Hf6NiGaSb [P-6], (12-30) surface, no spin by r2SCAN => E_surf 1.95 J/m²
(1 0 0)-oriented NTaTi3 surface [#221] by r2SCAN => E_surf 2.04 J/m²